DFT results

clean Ge(001)-(2×1), reaction NH3(g) → NH2* + H* (dissociative adsorption) at neighbouring atoms of two dimers in one row (bare Ge and bare Ge), 2.56 nm² cell; r2SCAN+rVV10; zero-point vibrational contribution to the activation energy out of the adsorbed precursor state: -0.20 eV; ΔZPE of the transition state relative to the separated reactants: -0.07 eV; zero-point energy correction to the adsorption energy before reaction: 0.13 eV; ZPE(product) − ZPE(separated reactants): -0.03 eV
a-SiOₓ (x = 1.75, Si<sub>40</sub>O<sub>70</sub> model), reaction Si-Si + HF → Si-F + H-Si of one molecule with one Si-Si bond, at one 2.32 Å bond picked as typical, with the attacked Si bonded to 3 O and 1 Si, and the leaving Si to 3 O and 1 Si at angles of 104°, 114° and 115° to the bond; transition-state theory on r2SCAN+rVV10 (remark: not checked against measurements; the glass is a bond-switching model; other bonds change too; no tunnelling or back reaction); log10(A/s⁻¹) at 25 °C (ZPE term included in A): 13.6; log10(k/s⁻¹) at 400 °C, with the molecule already next to the bond: -0.5; common logarithm of the rate per bond in s⁻¹ at sorption equilibrium with 1 bar of gas at 400 °C: -3.3; log10(A/s⁻¹) at 400 °C (ZPE term included in A): 12.7; log10(k/s⁻¹) at 900 °C, with the molecule already next to the bond: 4.8; common logarithm of the rate per bond in s⁻¹ at sorption equilibrium with 1 bar of gas at 900 °C: 0.6